Calculated properties

Crystal  System  Method  Remark  Result
the transition state for diffusion of C into the stepped Mo(321) surface  1.8 C atoms/nm², between its most stable site up to 2.15 Å deep and that 2.15 to 4.3 Å deep  rev-vdW-DF2  -  lower of the two C vibrational frequencies perpendicular to the path (host atoms fixed) 641 cm-1; C vib. freq. (fixed host, higher of 2 modes ⊥ to path) 667 cm-1
single C atom inserted into amorphous WSi$_{2}$  in one cell, at the highest saddle of the easiest endless path, with nearby atoms Si 1.84, W 1.97, W 2.18, W 2.45 Å away  DFT-r2SCAN  a learned potential made the glass; no mode is imaginary here, as the unstable one also moves the host  frequency of the lowest of three localized C vibrations with the host held fixed 250 cm-1; frequency of the second-lowest of the three carbon vibrational modes with the host held fixed 423 cm-1; highest of the three normal-mode frequencies of carbon in a rigid host 853 cm-1
atomic C on the Al/Rh-terminated RhAl(110) surface  1.3 C atoms/nm², most stable site  rev-vdW-DF2  -  frequency ν of the softest of the three localized C modes with the host held fixed 140 cm-1; vibrational wavenumber of C in the frozen host (intermediate mode of three) 587 cm-1; highest of the three C normal-mode frequencies in a rigid host 623 cm-1